Task: estimate the r2SCAN with HSE06 band edges result for Cl at the O position (ClO) in triclinic Ti2O9P2 [P-1, triclinic] (site 2i at 0.13 0.78 0.98) (remark: further charges may be stable).
Answer: emission width at 300 K (hole capture at charge 0) 0.76 eV